Computed values

- Ta3Mn2Fe (P4/mmm): r²SCAN (ρλ)_max (worst transport axis) 16.3 ×10⁻¹⁶ Ω m², spin polarisation of the current -1 %
- monoclinic Sc5VN6 (C2/m): r²SCAN (ρλ)_max (worst transport axis) 66.5 ×10⁻¹⁶ Ω m²